DFT results

formula; case; functional; remark; result
Mo(CO)6(ads) → Mo(CO)5(ads) + CO(ads) on O-covered Mo(321), initial O coverage 10.8 atoms nm⁻²; cell cross-section 1.67 nm^2; RPBE//rev-vdW-DF2; "an adsorbed state may be short-lived; the layer rearranges into a higher form than its reference, and a lower one may exist; the reactant is unbound in this method, so this means little"; activation barrier relative to the adsorbed reactant 2.61 eV
reaction Cu(Me-amd)* → Cu(CH3NC(CH3)NCH2)* + H* on Al-terminated θ-CuAl2(001) precovered with 6.2 C2H5 per nm²; 1.46 nm² cell, Me-amd: N,N'-dimethylacetamidinate; RPBE//rev-vdW-DF2; "the surface itself rearranges; the layer rearranges into a higher form than its reference, and a lower one may exist; the layer has a lower arrangement that the search missed; the reactant is unbound in this method, so this means little"; activation barrier relative to the adsorbed reactant 1.70 eV
the reaction SiBr2I* → SiBr2* + I* on Si-terminated Mo5Si3(110); -; r2SCAN+rVV10//rev-vdW-DF2; "the same calculation in rev-vdW-DF2 missed its lab check; further bonds break past the saddle"; activation barrier relative to the adsorbed reactant 0.19 eV
Hf(NH)F(ads) → HfNF(ads) + H(ads) on HfN(100) with mixed Hf/N termination; -; rev-vdW-DF2; "this method missed its lab check; the barrier may be too low, as DFT didn't follow the whole path"; activation barrier relative to the adsorbed reactant 1.19 eV
decomposition of Ni(CH2CHCH2)2* to Ni(CH2CHCH2)(CH2CHCH)* + H* over Al/Ni-terminated NiAl(110) in the presence of coadsorbed CH3 (6.4 nm⁻²); cell cross-section 0.94 nm^2; r2SCAN+rVV10//rev-vdW-DF2; "the same calculation in rev-vdW-DF2 missed its lab check on clean surfaces' barriers; the barrier may be far too high, as the path may not begin at the reactant's lowest pose"; "activation barrier relative to the adsorbed reactant 1.13 eV; apparent activation barrier, referenced to the gas-phase reactant 0.53 eV"
CH3CHCH2N(CH3)CH3* → CH3CHCHN(CH3)CH3* + H* on the Ni/Si-terminated NiSi(010) surface (lattice parameters b < a < c); -; RPBE//rev-vdW-DF2; a much lower path may exist; activation barrier relative to the adsorbed reactant 0.94 eV
dissociation of adsorbed Si2Cl6 into 2 adsorbed SiCl3 on the Si-terminated Mo3Si(110) surface precovered with 8.9 Si per nm²; cell cross-section 1.35 nm^2; r2SCAN+rVV10//rev-vdW-DF2; "the same calculation in rev-vdW-DF2 missed its lab check on clean surfaces' barriers; the path may rise further; only an estimate, as no saddle converged"; "activation barrier relative to the adsorbed reactant 0.82 eV; apparent activation barrier, referenced to the gas-phase reactant 0.21 eV"
splitting of adsorbed SiCl2F into adsorbed SiClF and one chlorine adatom on the silicon-terminated (210) face of HfSi (axis lengths b < c < a); -; rev-vdW-DF2; this method missed its lab check; activation barrier relative to the adsorbed reactant 0.10 eV
the reaction CH3OH* → CH2OH* + H* on Ir(211) precovered with 1.6 (MeCp) per nm²; 1.82 nm² cell; optB88-vdW//rev-vdW-DF2; the same calculation in rev-vdW-DF2 missed its lab check on clean surfaces' barriers; "activation barrier relative to the adsorbed reactant 0.69 eV; reverse barrier referenced to the products adsorbed separately 1.26 eV"
reaction Pt(CH2CHCH2)2* → Pt(CH2CHCH2)* + CH2CHCH2* on Si-terminated PtSi(011) (axes b < a < c) precovered with 5.7 Cl per nm²; cell cross-section 1.58 nm^2; rev-vdW-DF2; "this method missed its lab check on clean surfaces' barriers; the saddle is mainly another motion than the bond's breaking"; "activation barrier relative to the adsorbed reactant 0.42 eV; apparent activation barrier, referenced to the gas-phase reactant -0.24 eV; E_TS(covered) − E_TS(clean), both relative to the gas phase 3.08 eV"
CH3CH(ads) → CH2CH(ads) + H(ads) on Ti5Si3(0001) with mixed Si/Ti termination; -; RPBE//rev-vdW-DF2; the program warned about an electronic state; activation barrier relative to the adsorbed reactant 0.83 eV
reaction Al(C2H5)* → Al* + C2H5* on Al-terminated D023-ZrAl3(110); -; r2SCAN+rVV10//rev-vdW-DF2; the same calculation in rev-vdW-DF2 missed its lab check; activation barrier relative to the adsorbed reactant 0.85 eV